| formula | symmetry | case | functional | remark | result |
|---|---|---|---|---|---|
| monoclinic AlNbO4 | C2/m | In substituting for Nb, 1 in 6 | r2SCAN+D3(BJ)-ATM | - | net μ_spin per cell 2 μ_B; max. atomic spin moment m_s 0.901 μ_B |
| hexagonal KPbP | No. 186 | neutral potassium on the lead site, 24-atom cell | r2SCAN+rVV10 | - | net μ_spin per cell 1 μ_B; max. atomic spin moment m_s 0.264 μ_B |
| triclinic Cs2Ba3Cu2Sb2S10 | No. 2 | germanium substituting for antimony, 1 in 4 | r2SCAN meta-GGA | - | net μ_spin per cell 1 μ_B; max. atomic spin moment m_s 0.140 μ_B |
| H4CuBO4Cl | P4/n | neutral Cl-on-Cu antisite, 44-atom cell | DFT (PBEsol) | doubtful | net μ_spin per cell 4 μ_B |
| monoclinic K2NaTlI4 | No. 10 | neutral iodine monovacancy (next to 3 K, 2 Na and 1 Tl), 32-atom cell | optB88-vdW | - | net μ_spin per cell 1 μ_B; max. atomic spin moment m_s 0.454 μ_B |
| rhombohedral TiSi5C6 | No. 146 | indium substituting for titanium, 1 in 4 | r2SCAN+rVV10 | - | net μ_spin per cell 1 μ_B; max. atomic spin moment m_s 0.254 μ_B |
| monoclinic NaAsS2 | No. 9 | neutral sodium monovacancy, 32-atom cell | DD-RSH-CAM | doubtful | net μ_spin per cell 0.500 μ_B; max. atomic spin moment m_s 0.086 μ_B |
| beta-indium(II) selenide | No. 194 | mercury substituting for indium, 1 in 16 | DFT-LDA | doubtful | net μ_spin per cell 0.001 μ_B; max. atomic spin moment m_s 0.000 μ_B |
| rhombohedral lithium thioantimonate(III) | No. 148 | magnesium substituting for antimony, 1 in 4 | DFT-LDA | doubtful | net μ_spin per cell 0.452 μ_B; max. atomic spin moment m_s 0.056 μ_B |
| rhombohedral AcIrH6 | No. 166 | cerium substituting for actinium, 1 in 4 | DFT (PBEsol) | - | net μ_spin per cell 1 μ_B; max. atomic spin moment m_s 0.960 μ_B |
| hexagonal KCuSe | No. 194 | neutral potassium interstitial, 24-atom cell | DD-RSH-CAM | doubtful | net μ_spin per cell 0.000 μ_B; max. atomic spin moment m_s 0.000 μ_B |
| sillimanite (Al2SiO5) | No. 62 | vanadium substituting for silicon, 1 in 4 | r2SCAN+D3(BJ)-ATM | - | net μ_spin per cell 1 μ_B; max. atomic spin moment m_s 0.757 μ_B |
| Zn2BiVO6 | P-1 | Cd substituting for Bi, 1 in 4 | AK13 | - | net μ_spin per cell 1 μ_B; max. atomic spin moment m_s 0.750 μ_B |
| Mg3HgS4 | Pmn21 | P substituting for S (site 1 of 3), 1 in 16 | r2SCAN meta-GGA | - | net μ_spin per cell 1 μ_B; max. atomic spin moment m_s 0.434 μ_B |
| orthorhombic ordered CsCl0.75Br0.25 | No. 65 | sulfur substituting for chlorine (site 2 of 2), 1 in 12 | DFT (PBEsol) | - | net μ_spin per cell 1 μ_B; max. atomic spin moment m_s 0.877 μ_B |
| triclinic CaHCl2 | No. 2 | tellurium substituting for chlorine (site 1 of 2), 1 in 20 | SCAN+rVV10 | - | net μ_spin per cell 1 μ_B; max. atomic spin moment m_s 0.456 μ_B |